Simulation summary

According to PBE+U, ordered Hf0.25Ti0.25Zr0.5SiO4 in C2, no. 5 (remark: doubtful: it includes the strain energy of another functional's geometry) has a formation energy referenced to the I-4 phases of HfZrSi2O8 and TiZrSi2O8 of 1.261 meV/atom.